Computed values

Within PBEsol, the zinc-blende TaC (110) surface (6.8 Å film) is found to have a mean distance to the nearest neighbour of 2.023 Å, a distance between the film's outermost nuclei of 5.168 Å and a shortest distance between two atoms of 2.005 Å.
N substituting for Ge (next to 4 Ge) in Si3Ge5 (P-43m) (1 in 20) was studied in PBE, where its substitution energy equals 2.02 eV.
Within PET-MAD-S 1.6 (machine-learned potential), Ga6N5As (P3m1) is found to have a bulk modulus of 154 GPa.
Within optB88-vdW, the Sb_Te defect (next to 3 Ta) in TaWTe₄ (P-6m2, #187) (6.25% Sb) (remark: doubtful: the average over energy may be far from the value at the Fermi level itself, and can even change the other way) is found to have a density of states within about 0.4 eV of the Fermi level of 0.471 states/eV per atom.
ordered Ga₀.₆Al₀.₄As₀.₂Sb₀.₈ (Cm, #8) was studied in PBE0@PBE, where its computed band gap equals 1.85 eV.
Within PBEsol, the neutral Pd_Ru defect in Pd₃Ru (P6₃/mmc, #194) (24-atom cell) is found to have a mean outward shift of the defect site's first shell of neighbours of 0.024 Å and a largest shift of a host atom of 0.026 Å.
The neutral V_S defect (site 2 of 3) in ordered MoS₁.₅Se₀.₅ (P3m1, #156) (24-atom cell) was studied in LDA, where its computed gap between filled and empty levels equals 0.178 eV.
Within PBE+D3(BJ), the AuCu₂Sn (001) surface (Cmcm, #63) (8.8 Å film) is found to have a computed band gap of 0.00 eV.
A two-dimensional (2D) nanosheet of ordered Zr₀.₇₅Ti₀.₂₅Se₂ (Pmm2, #25) (1 layer) was studied in PBE+D3(BJ) (remark: doubtful), where its electron affinity equals 5.25 eV.
The Ti_Ta defect in VTaC₂ (R-3m, #166) (1 in 7) was studied in LDA, where its density of states within about 0.4 eV of the Fermi level equals 0.406 states/eV per atom.
The neutral C_N defect in Hf₂CN (R-3m, #166) (28-atom cell, from the pure elements) was studied in PBE, where its defect formation energy equals 1.49 eV.
the ordered Sc₀.₅Al₀.₅N (010) surface (Pmmn, #59) (10.9 Å film) was studied in PET-OMat-S (machine-learned potential), where its surface energy equals 0.98 J/m².
Within revPBE, a two-dimensional (2D) nanosheet of NbMoS₄ (Cm, #8) (1 layer) is found to have a work function of 5.93 eV.
The Sb_As defect (site 2 of 3) in GaAl₅P₃As₃ (P1, #1) (1 in 6) was studied in HSE06@PBE, where its computed widest gap near the Fermi level equals 1.770 eV and its computed gap between filled and empty levels equals 1.770 eV.
Within PBEsol, the Sr₂TiSnO₆ (100) surface (I4/m, #87) (11.3 Å film) is found to have an ionization potential of 6.38 eV.
the ordered Sn₀.₅Ge₀.₅O₂ (100) surface (Pmn2₁, #31) (7.7 Å film) was studied in PBEsol, where its electron affinity equals 6.18 eV.
Within LDA, the (010) surface of orthorhombic PtSi (Pnma) (7.2 Å film) is found to have a work function of 5.11 eV. Experiment gives PtSi (Pnma) a work function of 5.4 eV (300 K).
the FeB-type HfSi (100) surface (6.8 Å film) was studied in r2SCAN, where its surface energy equals 2.57 J/m².
HfGeSi₂O₈ (P2₁, #4) was studied in PBE (remark: doubtful: it includes the strain energy of another functional's geometry), where its energy of mixing from HfSiO4 and GeSiO4 in the P21 structure equals 6.972 meV/atom.
ordered In₀.₇₅Ga₀.₂₅Sb₀.₂₅P₀.₇₅ (R3m, #160) was studied in LDA, where its computed gap between filled and empty levels equals 0.073 eV.
The neutral V_Se defect (site 1 of 4) in NbW₃Se₈ (Pmm2, #25) (24-atom cell, from the pure elements) was studied in r2SCAN+rVV10, where its defect formation energy equals 3.52 eV.
The Se_Sb defect in ordered Ga₀.₅Al₀.₅As₀.₇₅Sb₀.₂₅ (Pmm2, #25) (1 in 4) was studied in PBE (remark: doubtful: it includes the strain energy of another functional's geometry), where its substitution energy equals -0.37 eV.
ordered In₀.₅Al₀.₅ScO₃ (R3, #146) was studied in r2SCAN (remark: doubtful: it includes the strain energy of another functional's geometry), where its energy of mixing from InSc3O6 and InAl3O6 in the R3 structure equals 17.40 meV/atom.
Within LDA, ordered Ge₂Sn₀.₅Si₀.₅N₄ (P1, #1) is found to have a computed band gap of 1.35 eV.